Computed values

crystal; symmetry; system; functional; remark; result
tetragonal ScPSe; No. 129; arsenic replacing phosphorus, x_As = 12.5%; PBEsol; doubtful: differences from other cells or methods may come from unequal k-meshes, smearings or other settings; avg. dopant–NN distance (8 neighbors) 2.709 Å
purple plague (AuAl2); Fm-3m; Hf substituting for Au, 12.5% Hf; r²SCAN; -; "avg. dopant–NN distance (8 neighbors) 2.812 Å; volumetric strain based on volume per atom 2.287 %"
B2 ruthenium aluminide; -; molybdenum replacing ruthenium, 1 in every 16 substituted; r²SCAN; doubtful: the result may have an error that comes from the set-up or the analysis; avg. dopant–NN distance (8 neighbors) 2.673 Å
tetragonal PbTiO3; P4mm; Ir substituting for Pb, 1 in 8; r²SCAN; doubtful: the result may have an error that comes from the set-up or the analysis; avg. dopant–NN distance (8 neighbors) 2.430 Å
tetragonal SrHfO3; I4/mcm; Cd substituting for Sr, 1 in 8; r²SCAN; doubtful: the cell's symmetry or starting geometry may have kept it from a lower structure; avg. dopant–NN distance (8 neighbors) 2.725 Å
D03 triiron aluminide; -; gallium replacing iron (next to 8 Fe), x_Ga = 16.7%; r²SCAN; doubtful: the cells may differ in a second way, such as a distortion that only some of them made, so their differences needn't come from the stated change; "avg. dopant–NN distance (8 neighbors) 2.552 Å; volumetric strain based on volume per atom 3.820 %"
SrCa3Mg; Pm-3m; Zn substituting for Mg, 1 in 6; r²SCAN; -; "avg. dopant–NN distance (8 neighbors) 3.332 Å; volumetric strain based on volume per atom -1.888 %"
tetragonal Sc3Rh2Pt; No. 123; titanium replacing scandium (next to 4 Pt and 4 Rh), x_Ti = 16.7%; r²SCAN; -; "avg. dopant–NN distance (8 neighbors) 2.749 Å; volumetric strain based on volume per atom -1.804 %"
Li8TeS3; Pm-3m; As substituting for Te, 1 in 4; r²SCAN; doubtful; avg. dopant–NN distance (8 neighbors) 2.558 Å
scheelite-type zirconium orthosilicate; -; copper replacing zirconium, 1 in every 8 substituted; r²SCAN; doubtful: the cells may differ in a second way, such as a distortion that only some of them made, so their differences needn't come from the stated change; avg. dopant–NN distance (8 neighbors) 2.259 Å